Calculations on ordered Cs₀.₅Rb₀.₅RuO₄ in C2/m with r2SCAN yield a m*_DOS (electrons) of 13 mₑ, an effective density of states at the conduction band edge at 300 K of 1.1e+21 cm⁻³, an energy separation to the next conduction band of the same spin of 0.04 eV, a mh* of 18 mₑ, a hole density-of-states effective mass of 15 mₑ and a valence-band effective DOS at 300 K of 1.4e+21 cm⁻³.

With r2SCAN+rVV10, we obtain for vacancy-ordered double perovskite cesium hexabromopalladate a m*_DOS (electrons) of 1.1 mₑ, an effective density of states at the conduction band edge at 300 K of 2.9e+19 cm⁻³, a ΔE to next CB of 0.84 eV, a mh* of 1.7 mₑ, a hole density-of-states effective mass of 6.2 mₑ and a valence-band effective DOS at 300 K of 3.8e+20 cm⁻³.

With r2SCAN, we obtain for BaCs₄F₆ in R3̄c a m*_DOS (electrons) of 0.50 mₑ, an effective density of states at the conduction band edge at 300 K of 9e+18 cm⁻³, a ΔE to next CB of 0.79 eV, a mh* of 14 mₑ, a hole density-of-states effective mass of 18 mₑ and a valence-band effective DOS at 300 K of 2e+21 cm⁻³.

With r2SCAN+rVV10, we obtain for InYBa₂Te₅ in Cmc2₁ a m*_DOS (electrons) of 0.32 mₑ, an effective density of states at the conduction band edge at 300 K of 4.4e+18 cm⁻³, a ΔE to next CB of 0.37 eV, a mh* of 0.86 mₑ, a hole density-of-states effective mass of 1.0 mₑ and a valence-band effective DOS at 300 K of 2.6e+19 cm⁻³.

Calculations on GdNa₂IO₆ in P2₁/c with r2SCAN yield a m*_DOS (electrons) of 1.2 mₑ, an effective density of states at the conduction band edge at 300 K of 3.3e+19 cm⁻³, an energy separation to the next conduction band of the same spin of 0.06 eV, a mh* of 4.4 mₑ, a hole density-of-states effective mass of 8.0 mₑ and a valence-band effective DOS at 300 K of 5.6e+20 cm⁻³.

Calculations on InTlF₆ in P3̄1c with r2SCAN yield a m*_DOS (electrons) of 0.49 mₑ, an effective density of states at the conduction band edge at 300 K of 8.7e+18 cm⁻³, a ΔE to next CB of 1.33 eV, a mh* of 4.0 mₑ, a hole density-of-states effective mass of 11 mₑ and a valence-band effective DOS at 300 K of 9.1e+20 cm⁻³.

Calculations on La₂FrF₇ in Cmmm with r2SCAN yield a m*_DOS (electrons) of 0.59 mₑ, an effective density of states at the conduction band edge at 300 K of 1.1e+19 cm⁻³, a ΔE to next CB of 0.36 eV, a mh* of 2.7 mₑ, a hole density-of-states effective mass of 9.8 mₑ and a valence-band effective DOS at 300 K of 7.7e+20 cm⁻³.

Calculations on ScNaCs₂H₆ in Fm3̄m with r2SCAN yield a m*_DOS (electrons) of 2.2 mₑ, an effective density of states at the conduction band edge at 300 K of 8.1e+19 cm⁻³, a ΔE to next CB of 0.33 eV, a mh* of 2.9 mₑ, a hole density-of-states effective mass of 11 mₑ and a valence-band effective DOS at 300 K of 9.3e+20 cm⁻³.

With r2SCAN+U, we obtain for BaCo₂P₂O₈ in P3̄ a m*_DOS (electrons) of 7.6 mₑ, an effective density of states at the conduction band edge at 300 K of 5.2e+20 cm⁻³, an energy separation to the next conduction band of the same spin of 0.26 eV, a mh* of 25 mₑ, a hole density-of-states effective mass of 26 mₑ and a valence-band effective DOS at 300 K of 3.3e+21 cm⁻³.

With r2SCAN, we obtain for Ba2AmSbO6 in R-3 a m*_DOS (electrons) of 2.2 mₑ, an effective density of states at the conduction band edge at 300 K of 8e+19 cm⁻³, an energy separation to the next conduction band of the same spin of 2.69 eV, an absolute energy difference between the majority- and minority-spin conduction band edges of 1.86 eV, a mh* of 3.2 mₑ and a hole density-of-states effective mass of 4.9 mₑ.

Calculations on Zn₂VO₇P in Cm with r2SCAN yield a m*_DOS (electrons) of 7.0 mₑ, an effective density of states at the conduction band edge at 300 K of 4.7e+20 cm⁻³, a ΔE to next CB of 0.22 eV, a mh* of 1.8 mₑ, a hole density-of-states effective mass of 2.2 mₑ and a valence-band effective DOS at 300 K of 8.3e+19 cm⁻³.

With r2SCAN+rVV10, we obtain for GeSeBr₂ in Pnna a m*_DOS (electrons) of 0.64 mₑ, an effective density of states at the conduction band edge at 300 K of 1.3e+19 cm⁻³, a ΔE to next CB of 0.00 eV, a mh* of 2.8 mₑ, a hole density-of-states effective mass of 5.0 mₑ and a valence-band effective DOS at 300 K of 2.8e+20 cm⁻³.

With r2SCAN+rVV10, we obtain for SrCa5P4 in C2/m a m*_DOS (electrons) of 1.2 mₑ, an effective density of states at the conduction band edge at 300 K of 3.3e+19 cm⁻³, a ΔE to next CB of 0.61 eV, a mh* of 0.76 mₑ, a hole density-of-states effective mass of 1.2 mₑ and a valence-band effective DOS at 300 K of 3.3e+19 cm⁻³.

Calculations on VNb₄MgO₁₂ in P1 with r2SCAN+U yield a m*_DOS (electrons) of 2.2 mₑ, an effective density of states at the conduction band edge at 300 K of 8.1e+19 cm⁻³, an energy separation to the next conduction band of the same spin of 0.48 eV, a mh* of 22 mₑ, a hole density-of-states effective mass of 11 mₑ and a valence-band effective DOS at 300 K of 9.2e+20 cm⁻³.

With r2SCAN, we obtain for AsIO5 in Cc a m*_DOS (electrons) of 2.0 mₑ, an effective density of states at the conduction band edge at 300 K of 7e+19 cm⁻³, a ΔE to next CB of 0.75 eV, a mh* of 1.4 mₑ, a hole density-of-states effective mass of 1.9 mₑ and a valence-band effective DOS at 300 K of 6.7e+19 cm⁻³.

With r2SCAN, we obtain for monoclinic CuF2 in P21/c a m*_DOS (electrons) of 10 mₑ, an effective density of states at the conduction band edge at 300 K of 8.4e+20 cm⁻³, an energy separation to the next conduction band of the same spin of 0.00 eV, a mh* of 4.6 mₑ, a hole density-of-states effective mass of 4.5 mₑ and a valence-band effective DOS at 300 K of 2.4e+20 cm⁻³.